DFT results

formula & symmetry & system & lab value & method & E_vac − E_VBM [eV] \\
\hline
sodium zinc antimonide (NaZnSb) & - & slab cut parallel to the (100) plane, approx. thickness 9 Å, Sn instead of the outermost Zn & - & LDA & 3.9 \\
InGa4As4Sb & R3m & (11-20) surface, 8.3 Å film & - & r²SCAN & 5.1 \\
Pb6SeTe5 & P-3m1 & (10-10) surface, t_film = 11.7 Å & - & r²SCAN & 4.8 \\
Ge3H & - & two-dimensional structure, outermost H replaced by Br & - & LDA & 5.5 \\
galena (lead sulfide) & Fm-3m & (001) surface, t_film = 9.0 Å & PbS (Fm-3m): ionisation energy 5 eV (photoemission threshold) & HSE06@PBE & 4.9 \\
LaSiGeTaO8 & I-4m2 & (100) surface, t_film = 10.4 Å & - & HSE06@PBE & 8.0 \\
ordered In0.8Al0.2P0.6As0.4 & R3m & (11-20) surface, t_film = 4.2 Å & - & r2SCAN+rVV10 & 5.6 \\
cesium iodide (CsI) & - & slab cut parallel to the (001) plane, approx. thickness 8 Å, Tl instead of the outermost Cs & - & PBEsol & 5.9 \\
SnGeO4 & Cmmm & (100) surface, 6.5 Å film & - & PBEsol & 8.2 \\
ordered Hf0.5Zr0.5O2 & P2_1/m & (010) surface, t_film = 3.6 Å & - & PBEsol & 6.1 \\
akimotoite (magnesium metasilicate) & - & (0001) surface, t_film = 4.6 Å & - & HSE06@PBE & 5.7 \\
SnGe2SSe2 & P3m1 & (11-20) surface, t_film = 4.0 Å & - & HSE03 & 5.1 \\
InSe & R3m & sheet, 3 layers & - & PBEsol+D3(BJ) & 5.4 \\
B1 lead selenide & - & (001) surface, t_film = 12.2 Å & - & PBEsol & 4.5 \\
InGaSSe & R3m & sheet, 2 layers & - & revPBE & 5.8 \\
ordered GeI0.5Br1.5 & - & two-dimensional structure & - & HSE06 & 6.6 \\